First-principles data

compound, space group, case, functional, remark, result
hexagonal LuAuSi, "P6̄m2, No. 187", +1.5% uniaxial strain along [0001], HSE06, -, theoretical E_gap 0.00 eV
hexagonal Co₄Ni₃Pd, "P6̄m2, No. 187", -, OFR2, -, heat of formation 0.05 eV atom⁻¹
monoclinic Pb₆SSeTe₄, "Cm, No. 8", "-3% biaxial strain in the (100) plane, other dimensions held", SCAN+rVV10, -, theoretical E_gap 0.47 eV
orthorhombic YPdAu₄, "Cmcm, No. 63", -, PBEsol, -, atomic volume 18.0 Å³ per atom
orthorhombic Sr₂AuIn, "Amm2, No. 38", -, PBEsol, without LO-TO splitting, top zone-centre optical mode 139 1/cm
Cs2IrCl2Br4, I4/mmm, -, v2-sregTM, -, theoretical E_gap 0.00 eV
trigonal Pb₅CdSe₃Te₃, "P3m1, No. 156", -, GFN1-xTB (tight binding), -, stiffness matrix element C44 36.99 GPa; Poisson's ratio (Voigt–Reuss–Hill average) 0.350; longitudinal acoustic velocity (polycrystalline average) 3.498 km s⁻¹; aggregate shear-wave velocity VS 1.679 km s⁻¹; Debye temperature ΘD from the average sound velocity 185.3 K
tetragonal PbHg₄S₃Se₂, "I4mm, No. 107", -, HSE06, doubtful: it includes the strain energy of another functional's geometry, heat of formation -0.10 eV atom⁻¹
monoclinic WGaP, "C2, No. 5", +1.5% biaxial strain in the (001) plane, MACE-MPA-0 (machine-learned potential), -, atomic volume 14.6 Å³ per atom
orthorhombic KNbS₃, "Amm2, No. 38", -3.6% uniaxial strain along [001], r2SCAN, doubtful: it relaxed to a cell whose proportions differ from the given one's by over 8%, theoretical E_gap 0.57 eV
orthorhombic In₃GaAs₂Sb₂, "Pmm2, No. 25", -1% uniaxial strain along [010], LDA, -, atomic volume 29.1 Å³ per atom
trigonal KLi₂IrH₆, "P3̄m1, No. 164", -, HSE06, -, theoretical E_gap 3.81 eV